We ran PBE0-D3(BJ)//ωB97X-D3(BJ) on the gas-phase proton-transfer reaction GeClI3 + HI → GeI4 + HCl and found that its enthalpy of reaction at 298 K is -14.1 kJ mol⁻¹.
We ran HSE06 on r²SCAN+rVV10 geometries on polar orthorhombic (Pca21) Hf0.5Zr0.5O2 with Y on 12.5% of the cation sites and compensating vacancies on 3.12% of the O sites ((001) film at 0% biaxial strain, one quasi-random Hf14Zr14Y4O62 cell, uniform polarization reversal with oxygen crossing the cation planes, through Pbcm) and found that its theoretical E_gap (at the transition state) is 4.75 eV.
When the encounter complex for gas-phase conversion of ScCl3 and SiF4 into ScCl2F and SiClF3 by ligand exchange (calculated as a singlet) is calculated with ωB97X-D3(BJ), the ΔS(298 K, 1 bar) relative to separated reactants is -134.5 J/(mol K) and the overall charge on the first reactant's atoms by Hirshfeld (stockholder) partitioning is -0.19 e.
When a hexagonal wurtzite Zn0.67Mg0.33O(0001) slab between the V-terminated (111) surfaces of two VN electrodes shorted together (8 cation planes, ordered alloy with zigzag minority-cation chains, rock-salt VN in-plane strained to the film, monodomain, layers counted from the interface that P points away from) is calculated with r²SCAN+rVV10 (remark: not checked against measurements; an electrode reconstructed; an interface reacted), the plane-resolved DOS at E = E_F in cation plane no. 7 is 0.040 per eV per cation and the plane-resolved DOS at E = E_F in cation plane no. 8 is 0.076 per eV per cation.
When the etch step (*Si)2(*SiF)SiF + HF(g) → (*Si)2SiF2 + *SiHF (HF breaking the Si-Si dimer bond; biaxially strained by +2%) on Si(100)-(2×1):F with one F per dimer atom (lateral cell size: 1.23 nm²) is calculated with RPBE//r²SCAN+rVV10 (remark: not checked against measurements), the energy of adsorption before reaction (negative = favourable) is -0.04 eV.
When the aqueous cleavage of the Si-Br bond of Si(SiH3)3-Br (a cluster model of silicon after a halogen's etch) by water (1 further explicit water, in pure water, associative path) is calculated with DLPNO-CCSD(T)/CBS//B3LYP-D4 plus ωB97M-V/SMD solvation (remark: this method missed its lab check; no saddle was found, so a constrained structure stands in for it), the relative Gibbs energy of TS2 (Si-Br cleavage and H transfer, 25 °C, separated reactants = 0) is 82.3 kJ mol⁻¹.
When a Cl atom (in Cl2OW; bonded to W) of reacted WOCl4 (split into Cl2OW (on Al and O) and 2 × Cl (on Al)) on pristine (0001) facet of α-phase Al2O3 (adsorption density 0.73 nm⁻²) is calculated with r²SCAN on r²SCAN+rVV10 geometries (remark: other products may be lower; less sure, as electrons probably drifted into a level that the hole pulls down), the Bader atomic charge q(Cl) in the core-hole final state, hole charge counted is 0.15 e and the increase in the adsorbate's Bader electron population with the core hole (an overestimate of the charge transfer) is 0.30.
When S on Ge's site next to Si on Ge's site in diamond-cubic Ge (Fd-3m) (at the measured lattice, charge +1, spin 1/2, about Cs symmetry, nucleus: Ge with 4 Ge at 2.44 to 2.45 Å, 3.92 Å from the atom with the most spin, mean of 2 alike) is calculated with r²SCAN on HSE06 geometries (remark: the isotropic part lacks core polarization), the isotropic hyperfine coupling A_iso of the ⁷³Ge nucleus is -18.0 MHz and the anisotropic ⁷³Ge hyperfine coupling constant b (A∥ = a + 2b) is -1.47 MHz.
When a bilayer of GaSe-type Ga2SSe (Se-Ga-Ga-S from the bottom) on PtSe2 in AbC AccA stacking (stacking listed bottom to top, anions in uppercase, layers strained to a common in-plane lattice constant) is calculated with rev-vdW-DF2 with spin-orbit coupling (remark: not checked against measurements), the E_VBM relative to the top-surface vacuum level, at k = Γ + 0.25(K − Γ) is -5.596 eV, the contribution of layer 1 from the bottom to the valence band maximum is 73 %, the contribution of layer 2 from the bottom to the valence band maximum is 27 %, the CBM with respect to the top-surface vacuum level (at 0.48 of the distance from Γ to M) is -4.533 eV, the CBM weight on layer 1 from the bottom is 93 % and the CBM weight on layer 2 from the bottom is 7 %.
We ran rev-vdW-DF2 on the band of the O-H stretch of OH bonded to Al (one mode per cell) at the reacting site after the step O-H* + HfCl4 → O-HfCl3* + HCl on AlN(10-10), with one OH on each top Al and one H on each top N (0.9 nm² cell) (remark: the product may have lower forms) and found that its average bond length for the stretching mode is 0.971 Å.
When the gas-phase proton-transfer reaction TaCl5 + PH3 → Ta(PH2)Cl4 + HCl is calculated with ωB97M-V//ωB97X-D3(BJ) (remark: this method missed its lab check on transition metals' reaction enthalpies), the enthalpy of reaction at 298 K is 84.3 kJ mol⁻¹, the Gibbs free energy change for the reaction at 100 °C and 1 bar is 82.0 kJ mol⁻¹, the Gibbs free energy change for the reaction at 200 °C and 1 bar is 81.1 kJ mol⁻¹, the Gibbs free energy change for the reaction at 300 °C and 1 bar is 79.9 kJ mol⁻¹ and the Gibbs free energy change for the reaction at 400 °C and 1 bar is 78.6 kJ mol⁻¹.
We ran r²SCAN+rVV10 on S-doped anatase TiO2 (1 S replacing O per 16 f.u.) (zero-stress equilibrium geometry, P1 symmetry) (remark: not checked against measurements; functionals give different space groups) and found that its average Ti–ligand bond length is 1.950 Å, its shortest Ti–X bond (X = any bonded atom) is 1.837 Å, its effective coordination number of Ti is 5.8, its maximum deviation of titanium from its ideal crystallographic position is 0.20 Å, its maximum deviation of oxygen from its ideal crystallographic position is 0.36 Å and its maximum deviation of sulfur from its ideal crystallographic position is 0.77 Å.
When perovskite BaZrO3 with 1 Y for Zr and 1 F for O in 8 formula units (lowest arrangement found, stress-free, space group Cm, pseudocubic axes a ≤ b ≤ c) is calculated with r²SCAN+rVV10 (remark: this method missed its lab check; the cell is polar, so this may be a frozen ferroelectric's response), the frequency of the soft mode polarized along a is 109 1/cm, the frequency of the b-polarised soft phonon is 196 1/cm, the soft phonon frequency for polarization along c is 196 1/cm, the soft-mode fraction of the ionic dielectric tensor component ε_ion,aa is 0.38, the soft-mode fraction of the ionic dielectric constant along b is 0.13 and the proportion of the ionic dielectric response along c arising from the soft phonon is 0.13.
We ran ωB97X-D3(BJ) on the post-reactive complex for VOCl3 + AlI3 → VOCl2I + AlClI2 (ligand exchange, gas phase) (calculated as a singlet) and found that its separation of the aluminum and chlorine atoms between which the reaction forms a bond is 2.11 Å and its Mayer bond index of the Al-Cl bond that the reaction creates is 1.14.
We ran rev-vdW-DF2 on the band of the C-C stretch of CH bonded to two C and Ru (mixed with the bend of CH bonded to two C and two Ru; the 4th highest in wavenumber of 4 such; one mode per cell) at the reacting site after the step RuCp2 → C10H9Ru* + H* (RuCp2 dissociates at a C-H bond of a ring) on bare Ru(0001) (1.0 nm² cell) (remark: the product may have lower forms) and found that its average bond length for the stretching mode is 1.433 Å.
We ran r2SCAN on Nb at the Σ5 (310)[001] symmetric tilt grain boundary in fcc Ir (substituting for Ir 2.3 Å from the boundary plane, one solute atom per 0.94 nm²) (remark: this method missed its lab check) and found that its energy of the segregated solute minus that of the solute on a substitutional site in bulk Ir is -0.17 eV.
When N on O's site next to Ta on Hf's site in monoclinic HfO2 (P21/c) (charge +1, spin 1/2, on the O site with 3 Hf at a mean 2.08 Å, about C1 symmetry, nucleus: O with 3 Hf at 2.05 to 2.13 Å, 2.79 Å from the atom with the most spin) is calculated with HSE06 (remark: this charge is never the stable one; the sign means little, as η is near 1), the e²qQ/h for ¹⁷O is 0.62 MHz and the electric field gradient asymmetry parameter is 0.91.
When K_Ga in monoclinic gallium oxide (at the Ga site with 6 O neighbors (average distance 2.00 Å), spin moment 0 μB in the 0 charge state and 1 μB in the -1 charge state) is calculated with HSE06 (remark: one charge is never the lowest (negative U)), the transition level ε(-/0) measured from the VBM is 1.68 eV and the transition level ε(-/0) measured down from the CBM is 2.53 eV.
When the Co-S pair (Co on Cu's site and S on Cu's site) in Cu (Fm-3m) (108-site supercell, 3.59 Å apart, on lattice sites 3.57 Å apart, sharing 4 host neighbours) is calculated with PBEsol on rescaled r²SCAN geometries (remark: the same calculation in r2SCAN missed its lab check on indium's pairs in Cu and Ag), the binding energy E_b (positive values indicate an attractive interaction) is -0.045 eV.
We ran r²SCAN+rVV10 on tetragonal (P42/nmc) ZrO2 with Al on 12.5% of the cation sites and compensating vacancies on 3.12% of the O sites, with the dopants clustered on neighbouring sites (stress-free, Zr28Al4O62 cell) and found that its calculated density is 5.716 g/cm^3 and its ω_eff of the polar phonons is 241 1/cm.
We ran r²SCAN ΔSCF on r²SCAN+rVV10 geometries on a Ga atom (in C12H31GaN3; bonded to 3 N, and to O of the surface) of reacted Ga(NEt2)3 (turned into C12H31GaN3 (with H from the slab, on O)) on (101) face of alpha-cristobalite SiO2 carrying 4.9 hydroxyls per square nanometre as single silanols (adsorption density 0.61 nm⁻²) (remark: not checked against measurements; other products may be lower) and found that its core-level Ga 2p3/2 binding-energy shift (relative to Ga bonded to 3 N in gaseous Ga(NEt2)3) is 0.51 eV, its initial-state part of the Ga 2p3/2 shift (relative to Ga bonded to 3 N in gaseous Ga(NEt2)3) is 0.79 eV and its final-state (screening) part of the Ga 2p3/2 shift (relative to Ga bonded to 3 N in gaseous Ga(NEt2)3) is -0.28 eV.
We ran ωB97M-V//ωB97X-D3(BJ) on the gas-phase reaction Ta(N(CH3)2)5 + SiH3OH → Ta(N(CH3)2)4(OSiH3) + HN(CH3)2 (second reactant: a molecular model of a lone silanol, in its smallest model; surface modeled: silica) (remark: not checked against measurements) and found that its enthalpy of reaction at 298 K is -81.8 kJ mol⁻¹, its Gibbs free energy change for the reaction at 100 °C and 1 bar is -90.4 kJ mol⁻¹, its Gibbs free energy change for the reaction at 200 °C and 1 bar is -91.5 kJ mol⁻¹, its Gibbs free energy change for the reaction at 300 °C and 1 bar is -92.3 kJ mol⁻¹ and its Gibbs free energy change for the reaction at 400 °C and 1 bar is -92.8 kJ mol⁻¹.
We ran r²SCAN+rVV10 on rev-vdW-DF2 geometries on an ordered monolayer of the alcohol C8H18O (R-OH → RO* + ½ H2, R = octyl) on unmodified molybdenum (110) (remark: not checked against measurements; a small difference, which magnifies errors) and found that its ΔE_rxn per additional molecule for a coverage change from 3.58 to 4.09 nm⁻² (exothermic if negative) is -2.3 eV and its ΔE_rxn per additional molecule for a coverage change from 4.09 to 4.77 nm⁻² (exothermic if negative) is -2.0 eV.
We ran r2SCAN on O on N's site with added H near the interface of Si3N4 on the polar faces of Al0.25Ga0.75N (4.1 Å into the Al0.25Ga0.75N from interface 1, the metal face, (0001), of Al0.25Ga0.75N against Si3N4) (remark: one site in one model; a metastable level in HSE06; the passivant doesn't stay bonded at the defect; its depth differs with its charge; the same calculation in HSE06 missed its lab check) and found that its +2/+1 CTL relative to the Al0.25Ga0.75N VBM is 2.36 eV.
We ran ωB97M-V//ωB97X-D3(BJ) on the gas-phase silylation Ir(EtCp)(CO)2 + SiH4 → Ir(SiH3)(CO)2 + EtCpH (EtCpH: 1-ethylcyclopentadiene) (remark: not checked against measurements) and found that its relative enthalpy ΔH of the singlet TS in step 2 of 2 at 298 K (separated reactants as zero) is 120.9 kJ mol⁻¹.
We ran r2SCAN on Li on W's site in amorphous W39Si23N38 (mean over sites) (remark: not checked against measurements; a learned potential made the glass; sites were chosen for an easy hop of the host's atom) and found that its migration barrier into a neighboring W vacancy is 0.27 eV.
We ran DD-r²SCAN on the v_In–N_O complex in bixbyite indium oxide (No. 206) (at the In site with 6 O neighbors (average distance 2.19 Å), spin moment 0 μB in the +2 charge state and 1 μB in the +1 charge state) (remark: it has rearranged away from the named sites; one charge is never the lowest (negative U); such values missed their lab check) and found that its Franck–Condon relaxation energy in charge state +2 after a vertical transition from charge state +1 is 1.60 eV, its dimensionless Huang–Rhys coupling constant S for the defect relaxing in charge state +2 from its charge +1 geometry is 42, its effective phonon energy ħΩ in charge state +2, along the +2/+1 configuration coordinate is 35 meV and its effective phonon energy ħΩ in charge state +1, along the +2/+1 configuration coordinate is 38 meV.
When Al(CH3)2Cl/θ-CuAl2(001) (Al termination, I precoverage 6.8 nm⁻²) (periodic surface cell of 1.46 square nanometres) is calculated with RPBE//rev-vdW-DF2 (remark: the same calculation in rev-vdW-DF2 missed its lab check on clean surfaces), the energy of adsorption (negative = exothermic) is 0.08 eV.
When gaseous PtBrF5 is calculated with PW6B95-D3(BJ)//ωB97X-D3(BJ) (remark: the singlet is spin-contaminated, so the true gap may be twice this; strong spin-orbit coupling is left out), the singlet–triplet splitting E(S) − E(T) is 5.2 kJ mol⁻¹.
We ran ωB97X-D3(BJ) on the gas-phase ligand exchange Cu(P(CH3)3)(acac) + SiH2Cl2 → Cu(P(CH3)3)Cl + SiH2ClOC(CH3)(CHC(CH3)(O)) (acac: acetylacetonate) and found that its r(Cu–Cl) for the bond formed in the first product is 2.11 Å, its Mayer bond order (MBO) of the newly formed Cu–Cl bond in the first product is 0.97, its Hirshfeld charge of Cu in the first product is 0.21 e, its distance between the newly bonded Si and O atoms in the second product is 1.72 Å, its Si-O Mayer BO (bond formed, product 2) is 1.38 and its q(Si) (Hirshfeld, second product) is 0.35 e.
When the aqueous SiF3-Ge(SiH3)3 + HF2⁻ reaction (Si–Ge cleavage, SiGe cluster model) (plus 3 explicit H2O, etchant conc. 1 M, proceeding associatively) is calculated with PBE0-D3(BJ)/SMD//B3LYP-D4 (remark: this method missed its lab check), the G(product complex) − G(separated reactants) at 25 °C is -101.5 kJ mol⁻¹.
We ran r²SCAN on HSE06 geometries on Mg on Hf's site next to a vacancy of O in HfZrO4 (Pc) (polar orthorhombic phase, Hf and Zr in alternate (001) planes, charge +1, spin 1/2, on the O site with 2 Hf and 1 Zr at a mean 2.11 Å, about C1 symmetry, nucleus: O with 2 Zr at 2.15 to 2.26 Å and 1 Mg at 2.21 Å, with the most spin) (remark: this charge is never the stable one) and found that its e²qQ/h for ¹⁷O is -12.7 MHz and its Voronoi spin population of the atom is 0.755 electrons.